Task: estimate the DFT-PBEsol result for Cu₂Ir in #164 (remark: without LO-TO splitting).
Answer: highest phonon wavenumber at q = 0 (without LO–TO splitting) 255 1/cm

Task: estimate the DFT-PBEsol result for CoSiV in #216 (remark: without LO-TO splitting).
Answer: highest phonon wavenumber at q = 0 (without LO–TO splitting) 373 1/cm